DFT results

monoclinic Mo2SbS2 in P2_1/m, No. 11 by GGA-PBE => mass density 6.48 g/cm^3, energy relative to competing phases 2 meV per atom, energy of cohesion 4.83 eV/atom, density of states at the Fermi level 0.37 per eV per atom
orthorhombic YCo2B6 in Cmmm, No. 65 by r²SCAN => shear modulus 160 GPa, tensile modulus 388 GPa